Simulation summary

r²SCAN+rVV10 run on Cd₂SiTe₄ in I4̄2m finished: E_hull = 12 meV/atom, E_coh = 2.82 eV/atom, ρ = 5.34 g/cc, DFT+SOC formation energy = -0.311 eV/atom